DFT results

Calculations on BiAuCa (space group P6_3mc) with r2SCAN+rVV10 yield a formation energy of -0.8 eV per atom.